DFT (PBEsol) run on WMoB (No. 156), V_B[0] defect, 27-atom supercell, elemental reference states finished: defect formation enthalpy ΔHf = 2.23 eV
DFT (PBEsol) run on ordered Hg0.5Zn0.5S (No. 186), Cu_i[0] defect, 32-atom supercell, elemental reference states finished: defect formation enthalpy ΔHf = 1.51 eV